Q: What does r2SCAN+rVV10//rev-vdW-DF2 give for the decomposition of surface-bound HCOO to surface-bound CO2 and hydrogen adatom on Ru(10-11) (remark: the same calculation in rev-vdW-DF2 missed its lab check)?
A: The E_TS − E_IS, with the adsorbed reactant as initial state is 0.49 eV.

Task: estimate the rev-vdW-DF2 result for bond cleavage in adsorbed SiCl3F yielding SiCl2F* + Cl* on the Mo/Si termination of tetragonal MoSi2(110) (remark: this method missed its lab check; the saddle has no imaginary mode on a rigid slab; the barrier may be too low, as DFT didn't follow the whole path).
Answer: E_TS − E_IS, with the adsorbed reactant as initial state 0.39 eV and E_TS − E(gas-phase reactant) -1.40 eV

Q: What does RPBE//rev-vdW-DF2 give for the reaction Al(acac)Cl2* → Al(acac)Cl* + Cl* on Al/Ni-terminated NiAl(110) (acac: acetylacetonate) (remark: the reactant is unbound in this method, so this means little; the top lies below the separated reactants or products)?
A: The E_TS − E_IS, with the adsorbed reactant as initial state is -0.01 eV.

Task: estimate the rev-vdW-DF2 result for MoCl5* → MoCl4* + Cl* on Mo(110) precovered with 5.3 Cl/nm² (1.12 nm² cell) (remark: this method missed its lab check on clean surfaces' barriers; the layer rearranges into a higher form than its reference, and a lower one may exist; it may split as it lands; the barrier may be too low, as DFT didn't follow the whole path).
Answer: E_TS − E_IS, with the adsorbed reactant as initial state 0.25 eV and transition-state energy relative to the separately adsorbed products 1.26 eV